We ran PBEsol on Hf2Mn2Si4VZr in Cm, no. 8 (+0.8% axial strain in the [010] direction) and found that its strain energy is 0.470 meV/atom and its axial stress under uniaxial loading (tensile positive) is 1.206 GPa.
We ran AM05+U on americium dioxide in I41/amd, no. 141 and found that its net magnetization is 1.67 μB/atom.
When the Ir-Co-Pt-Al compound Ir2Co2PtAl5 in C2/m, no. 12 is calculated with PET-OMat-S (machine-learned potential) (remark: without LO-TO splitting), the highest optical phonon frequency at Γ is 360 cm⁻¹.
We ran HSE06 on Cu2GePbS2Se2 in C2, no. 5 (constrained to the Cu2CdGeS2Se2 lattice) and found that its computed electronic band gap is 1.32 eV.
When Sc3Zn2In in P4/mmm is calculated with BEEF-vdW, the elastic constant C33 is 89.25 GPa, the elastic constant C44 is 64.24 GPa, the Hill-averaged Poisson ratio is 0.261, the longitudinal wave velocity of the polycrystalline aggregate is 4.839 km/s, the polycrystalline shear wave velocity is 2.753 km/s and the Debye temperature from elastic constants is 334.4 K.
When O6PbTeW in P3, no. 143 is calculated with PET-OMat-S (machine-learned potential), the polycrystalline shear modulus in the Voigt-Reuss-Hill approximation is 24.64 GPa, the E_VRH is 62.10 GPa, the elastic constant C11 is 124.3 GPa, the elastic constant C12 is 57.76 GPa, the elastic constant C13 is 17.01 GPa and the elastic constant C33 is 38.97 GPa.
We ran PBEsol on the Mn-Al compound Mn3Al5 in P4/mmm, no. 123 and found that its B0 is 152 GPa.
When ordered In0.5Ga0.5As in Cmmm, no. 65 is calculated with r2SCAN+D3(BJ), the power reflection coefficient at 589 nm is 68.27 %, the index of refraction n for 589 nm light is 3.178, the 589 nm extinction coefficient is 4.754, the index of refraction n for 193 nm light is 0.604 and the 193 nm extinction coefficient is 2.287.
We ran rVV10 on 1T-platinum diselenide (applied [1-100]–[11-20] shear of +3.38%) and found that its density of states within about 0.2 eV of the Fermi energy is 0.274 states/eV per atom, its average band velocity magnitude at EF is 4.065 10⁵ m/s, its strain energy is 4.211 meV/atom and its shear stress is 1.829 GPa.
When tantalum aluminum gallium phosphide (Ta6AlGaP) in P-6, no. 174 is calculated with MACE-MPA-0 (machine-learned potential), the ΔEf is -0.40 eV per atom.
When magnesium cadmium zinc sulfide (MgCd2ZnS4) in P-42m, no. 111 is calculated with AM05, the polycrystalline shear modulus in the Voigt-Reuss-Hill approximation is 19.91 GPa, the E_VRH is 54.05 GPa, the elastic constant C11 is 79.60 GPa, the elastic constant C12 is 56.26 GPa and the elastic constant C13 is 54.92 GPa.
When C16H14IN3O2 in P1, no. 1 is calculated with HSE06+D3(BJ) (remark: doubtful), the hole eff. mass (directional harmonic avg.) is 6.406 m0.
When cadmium chromium aluminum oxide (Cd2CrAl3O8) in R-3m, no. 166 is calculated with r²SCAN, the V/N is 10.7 Å3/atom.
We ran HSE06 on tantalum cobalt silicide (TaCoSi) in F-43m, no. 216 and found that its computed electronic band gap is 1.83 eV.
When the Ba-Al compound BaAl4 in I4/mmm, no. 139 ((001)-plane biaxial strain: +1.5%, cell clamped out of plane) is calculated with SCAN, the density of states within about 0.2 eV of the Fermi energy is 0.268 states/eV per atom, the strain energy is 3.559 meV/atom and the average in-plane stress (tensile positive) is 1.689 GPa.
When BeMg3N2O in P4/mmm, no. 123 is calculated with PBEsol, the computed direct gap Eg,dir is 1.401 eV.
When the Cr-Cu compound CrCu2 in I4/mmm, no. 139 (constrained to the CrAu2 lattice) is calculated with rev-vdW-DF2, the density of states within about 0.4 eV of the Fermi energy is 0.576 states/eV per atom and the highest spin moment of any atom is 3.505 μ_B.
When C18H14O2Se2 in P-1, no. 2 is calculated with LDA (remark: doubtful: it includes the strain energy of another functional's geometry), the ΔEf is -0.01 eV per atom.
We ran r2SCAN+D3(BJ) on C18H16O4S2 in P21/c, no. 14 (pressure: 2 GPa) (remark: doubtful: the cell isn't fully relaxed) and found that its hole eff. mass (directional harmonic avg.) is 2.658 m0.
We ran vdW-DF-cx on the Co-Sn compound CoSn in Pm-3m, no. 221 (constrained to the CoAl lattice) and found that its density of states within about 0.2 eV of the Fermi energy is 0.711 states/eV per atom, its average band velocity magnitude at EF is 4.125 10⁵ m/s, its polycrystalline shear modulus in the Voigt-Reuss-Hill approximation is 122.6 GPa, its E_VRH is 339.6 GPa, its elastic constant C11 is 589.4 GPa and its elastic constant C12 is 445.8 GPa.
We ran PBEsol on the Co-Ni-Cu compound Co2Ni2Cu3 in Imm2, no. 44 and found that its longitudinal wave velocity of the polycrystalline aggregate is 5.798 km/s, its polycrystalline shear wave velocity is 2.984 km/s and its Debye temperature from elastic constants is 450.4 K.
We ran PBEsol on CdLi2S2Se2Si in Fmm2, no. 42 and found that its polycrystalline shear modulus in the Voigt-Reuss-Hill approximation is 16.47 GPa, its E_VRH is 43.62 GPa, its Hill-averaged Poisson ratio is 0.324, its longitudinal wave velocity of the polycrystalline aggregate is 4.199 km/s and its polycrystalline shear wave velocity is 2.141 km/s.
We ran PBEsol on the Ti-Co-Ga-Al compound Ti2Co4GaAl in I-4m2, no. 119 and found that its density of states within about 0.4 eV of the Fermi energy is 0.703 states/eV per atom, its spin polarization ratio near the Fermi energy is 15.00 %, its highest spin moment of any atom is 0.454 μ_B and its total energy with respect to the P4/mmm configuration with 100% unlike-atom pairs is 96.94 meV/atom.
When the Ba-Ir-Au-In compound Ba2IrAuIn4 in Amm2, no. 38 is calculated with PBEsol, the density of states within about 0.2 eV of the Fermi energy is 0.528 states/eV per atom.